When an O atom (bonded to 2 In and 2 Ga; to 1 In and 2 Ga without the defect; 2.90 Å from the defect) at interstitial H (charge -1; as a hydroxyl; nearest metals Ga at 2.4 Å, Ga at 2.6 Å, Ga at 2.6 Å, In at 2.7 Å and In at 3.4 Å) in amorphous indium gallium oxide with an atomic In:Ga ratio of 1:1 is calculated with LAK on r2SCAN geometries (remark: such values missed their lab check; a learned potential made the glass; metals trap two of the electrons, and in HSE06 such forms are almost never as stable as charge +1), the oxygen-17 quadrupolar coupling C_Q is -3.14 MHz.